First-principles data

* ZrNb4VN6 [R3], neutral N vacancy (site 1 of 2), 48-atom cell, from the pure elements: HSE06 (remark: doubtful: it includes the strain energy of another functional's geometry) formation energy 2.95 eV
* orthorhombic AgCd2AlS4 [Ama2, orthorhombic]: r2SCAN volume 23.3 Å³/atom
* rhombohedral NaCd4As3 [R-3m, rhombohedral]: PBEsol density of states within about 0.2 eV of the Fermi level 0.042 states/eV per atom
* tetragonal Pd2NiAu [P4/mmm, tetragonal], (110) face, 7.9 Å film: r2SCAN theoretical band gap 0.00 eV
* tetragonal Sc4Co3RuC8 [I-42m, tetragonal]: r2SCAN density 5.517 g/cm³, mean distance to the nearest neighbour 1.760 Å, lattice constant a 4.797 Å, lattice constant c 14.49 Å, mean distance from Ru to its 4 nearest neighbours 2.071 Å, mean distance from Co to its 4 nearest neighbours 2.015 Å
* Mg2BN2Br, (010) film, about 10 Å thick, with P for the outermost B: WC theoretical band gap 1.92 eV
* orthorhombic MgCu2O3 [Pmmn, orthorhombic], substitutional C on the O site (CO) (5-fold site), 16.7% C: optB86b-vdW density of states within about 0.4 eV of the Fermi level 0.351 states/eV per atom
* monoclinic YScO4 [Cm, monoclinic]: HSE06 theoretical widest gap near the Fermi level 5.368 eV, theoretical gap between filled and empty levels 5.368 eV
* tetragonal AuCu5Ga2 [I4/mmm, tetragonal]: r2SCAN+SOC density of states within about 0.4 eV of the Fermi level 0.289 states/eV per atom
* orthorhombic TaNbCu2Al2 [Amm2, orthorhombic], neutral antisite Al on the Cu sublattice (AlCu) (site 2 of 3), 36-atom cell, from the pure elements: PBEsol formation energy 0.07 eV
* L10 AuCu [P4/mmm], Sc substituting for Cu, 1 in 16: PBEsol (remark: doubtful: it relaxed to a cell whose proportions differ from the given one's by over 8%) substitution energy -1.64 eV
* monoclinic SrW2O6 [C2/m, monoclinic], neutral O vacancy defect (VO) (site 1 of 2), 27-atom cell, from the pure elements: HSE06 formation energy 5.51 eV